Simulation summary

Formula; Case; Functional; Remark; Result
amorphous La₂O₃ network; reaction La-O + NH3 → La-NH2 + H-O of one molecule with one La-O bond, at one 2.36 Å bond picked as typical, with the attacked La bonded to 6 O, and the leaving O to 4 La at angles of 100°, 120° and 133° to the bond, with the molecule beside it, before it reacts; r2SCAN+rVV10; "a learned potential made the glass; other bonds change too"; "net atomic charge on the attacked La (Bader) 2.06 e; q_Bader(leaving O) -1.38 e; net atomic charge of the molecule's N from Bader analysis -1.40 e; transferred-H Bader charge 0.43 e"
amorphous LaAlO₃ network; reaction La-O + H2 → La-H + H-O of one molecule with one La-O bond, one representative 2.5 Å bond, the attacked lanthanum having 8 O neighbours and the leaving O having 1 Al and 3 La neighbours at 92°, 98° and 104° from the bond, at the transition state; r2SCAN+rVV10; "a learned potential made the glass; other bonds change too; leaves out any barrier to the bond's final parting"; "net atomic charge on the attacked La (Bader) 2.13 e; q_Bader(leaving O) -1.47 e; Bader effective charge of the attacking H atom from the molecule -0.64 e; transferred-H Bader charge 0.61 e"